1. diamond-cubic Ge (Fd-3m), Mn on Ge's site, at the measured lattice, charge -1, spin 2, about Cs symmetry, nucleus: Ge with 4 Ge at 2.43 to 2.46 Å, 4.02 Å from the atom with the most spin, mean of 2 alike: HSE06 (remark: the isotropic part lacks core polarization) isotropic ⁷³Ge hyperfine coupling a -3.18 MHz, axial ⁷³Ge hyperfine coupling b (A∥ = a + 2b) -0.12 MHz